When monoclinic Hf0.5Zr0.5O2, space group P21/c, doped with magnesium (3.12% of cation sites) and containing 1.56% compensating oxygen vacancies (on a (111) polar-phase template at 0% epitaxial strain, in its own energetically favored orientation, one Zr16Hf15MgO63 quasirandom configuration) is calculated with LDA (remark: not checked against measurements; the monoclinic phase is strongly distorted), the shortest edge of the pseudocubic cell is 5.024 Å, the middle edge of the pseudocubic cell is 5.128 Å and the longest edge of the pseudocubic cell is 5.319 Å.
We ran PBEsol on antipolar Pbca ZrO2 with cation-site fractions of 6.25% Mo and 3.12% compensating vacancies (fully relaxed Zr29Mo2O64 supercell, one special quasi-random structure) (remark: not checked against measurements) and found that its shortest edge of the pseudocubic cell is 5.001 Å, its middle edge of the pseudocubic cell is 5.062 Å and its longest edge of the pseudocubic cell is 5.235 Å.
We ran LDA on the non-polar Pbcn phase of HfO2 with 6.25% of the cations replaced by Ti (on a (111) polar-phase template at +2% epitaxial strain, in its own energetically favored orientation, one Hf30Ti2O64 quasirandom configuration) (remark: not checked against measurements) and found that its shortest edge of the pseudocubic cell is 4.938 Å, its middle edge of the pseudocubic cell is 5.103 Å and its longest edge of the pseudocubic cell is 5.464 Å.
When tetragonal (P42/nmc) ZrO2 with Ga on 6.25% of the cation sites, Sc on 6.25% of the cation sites and compensating vacancies on 3.12% of the O sites (stress-free, one quasi-random Zr28Ga2Sc2O62 cell) is calculated with r²SCAN (remark: not checked against measurements), the shortest edge of the pseudocubic cell is 5.089 Å, the middle edge of the pseudocubic cell is 5.103 Å and the longest edge of the pseudocubic cell is 5.122 Å.
When monoclinic Hf0.5Zr0.5O2, space group P21/c, doped with yttrium (6.25% of cation sites) and containing 1.56% compensating oxygen vacancies (on a (111) polar-phase template at +3% epitaxial strain, in its own energetically favored orientation, one Hf15Zr15Y2O63 quasirandom configuration) is calculated with r2SCAN+rVV10 (remark: not checked against measurements), the shortest edge of the pseudocubic cell is 5.009 Å, the middle edge of the pseudocubic cell is 5.165 Å and the longest edge of the pseudocubic cell is 5.347 Å.
When t-phase HfO2 (P42/nmc) with 6.25% Al (cation-site basis) and 1.56% compensating O vacancies (O-site basis) (on a (111) polar-phase template at -2% epitaxial strain, in its own energetically favored orientation, one Hf30Al2O63 quasirandom configuration) is calculated with PBEsol (remark: not checked against measurements; the tetragonal cell is distorted, and is tetragonal only on average), the shortest edge of the pseudocubic cell is 5.031 Å, the middle edge of the pseudocubic cell is 5.045 Å and the longest edge of the pseudocubic cell is 5.161 Å.
We ran r2SCAN+rVV10 on non-polar orthorhombic HfO2 (space group Pbcn) co-doped with 6.25 cat.% Ca and 6.25 cat.% Mo (fully relaxed Hf28Ca2Mo2O64 supercell, one special quasi-random structure) (remark: not checked against measurements) and found that its shortest edge of the pseudocubic cell is 4.919 Å, its middle edge of the pseudocubic cell is 5.199 Å and its longest edge of the pseudocubic cell is 5.705 Å.
We ran LDA on zirconium-doped tetragonal-phase HfO2 (P42/nmc), doping level 25% of cation sites (fully relaxed Hf24Zr8O64 supercell, one special quasi-random structure) and found that its shortest edge of the pseudocubic cell is 5.010 Å, its middle edge of the pseudocubic cell is 5.010 Å and its longest edge of the pseudocubic cell is 5.104 Å.
We ran HSE06 on monoclinic (P21/c) HfO2 with Y on 12.5% of the cation sites and compensating vacancies on 3.12% of the O sites, with the dopants clustered on neighbouring sites (no applied stress or strain, modeled with a Hf28Y4O62 cell) (remark: not checked against measurements) and found that its shortest edge of the pseudocubic cell is 5.178 Å, its middle edge of the pseudocubic cell is 5.192 Å and its longest edge of the pseudocubic cell is 5.335 Å.
When antipolar Pbca-HfO2 with 6.25% of the host cations replaced by lanthanum and 6.25% by tantalum (fully relaxed Hf28La2Ta2O64 supercell, one special quasi-random structure) is calculated with r²SCAN (remark: not checked against measurements), the shortest edge of the pseudocubic cell is 5.046 Å, the middle edge of the pseudocubic cell is 5.098 Å and the longest edge of the pseudocubic cell is 5.249 Å.
We ran PBEsol on monoclinic (P21/c) ZrO2 with Ba on 3.12% of the cation sites and compensating vacancies on 1.56% of the O sites (clamped to the polar phase's (001) plane at -3% biaxial strain, in its own lowest orientation, one quasi-random Zr31BaO63 cell) (remark: not checked against measurements) and found that its shortest edge of the pseudocubic cell is 4.901 Å, its middle edge of the pseudocubic cell is 5.118 Å and its longest edge of the pseudocubic cell is 5.419 Å.
When cerium-doped tetragonal-phase HfO2 (P42/nmc), doping level 12.5% of cation sites (fully relaxed Hf28Ce4O64 supercell, one special quasi-random structure) is calculated with r2SCAN+rVV10 (remark: the tetragonal cell is distorted, and is tetragonal only on average), the shortest edge of the pseudocubic cell is 5.130 Å, the middle edge of the pseudocubic cell is 5.136 Å and the longest edge of the pseudocubic cell is 5.162 Å.
We ran LDA on t-phase HfO2 (P42/nmc) with 3.12% Sr (cation-site basis) and 1.56% compensating O vacancies (O-site basis) (on a (111) polar-phase template at -3% epitaxial strain, in its own energetically favored orientation, one Hf31SrO63 quasirandom configuration) (remark: not checked against measurements; the tetragonal cell is distorted, and is tetragonal only on average) and found that its shortest edge of the pseudocubic cell is 5.045 Å, its middle edge of the pseudocubic cell is 5.052 Å and its longest edge of the pseudocubic cell is 5.147 Å.
When tetragonal (P42/nmc) HfO2 with La on 12.5% of the cation sites, Ge on 6.25% of the cation sites and compensating vacancies on 3.12% of the O sites (stress-free, one quasi-random Hf26La4Ge2O62 cell) is calculated with HSE06 (remark: not checked against measurements; the tetragonal cell is distorted, and is tetragonal only on average), the shortest edge of the pseudocubic cell is 5.146 Å, the middle edge of the pseudocubic cell is 5.158 Å and the longest edge of the pseudocubic cell is 5.191 Å.
We ran HSE06 on monoclinic (P21/c) ZrO2 with Y on 6.25% of the cation sites and Ta on 6.25% of the cation sites (stress-free, one quasi-random Zr28Y2Ta2O64 cell) (remark: not checked against measurements) and found that its shortest edge of the pseudocubic cell is 5.157 Å, its middle edge of the pseudocubic cell is 5.201 Å and its longest edge of the pseudocubic cell is 5.331 Å.
We ran PBEsol on antipolar orthorhombic (Pbca) ZrO2 with Gd on 3.12% of the cation sites and Ta on 3.12% of the cation sites (stress-free, one quasi-random Zr30GdTaO64 cell) (remark: not checked against measurements) and found that its shortest edge of the pseudocubic cell is 5.028 Å, its middle edge of the pseudocubic cell is 5.078 Å and its longest edge of the pseudocubic cell is 5.252 Å.